## orthorhombic CaTiO3 in Pnma, (010) surface, against: Si
band alignment (HSE06, as a correction to r²SCAN+rVV10) results
remark: from the mean of two faces 2.5 eV apart
HSE06 conduction-band discontinuity E<sub>c</sub> − E<sub>c</sub>(Si): 1.92 eV
VBO relative to Si (HSE06, positive for a VBM below that of Si): 0.89 eV
HSE06 limiting injection barrier from Si: 0.89 eV

## Ho4O4S3 in Amm2, (100) surface, against: Si
band alignment (HSE06, as a correction to r²SCAN+rVV10) results
remark: a learned potential puts a cut that couldn't be used 0.09 J/m² lower; 4f levels left out
HSE06 conduction-band discontinuity E<sub>c</sub> − E<sub>c</sub>(Si): 1.71 eV
VBO relative to Si (HSE06, positive for a VBM below that of Si): 0.17 eV
HSE06 limiting injection barrier from Si: 0.17 eV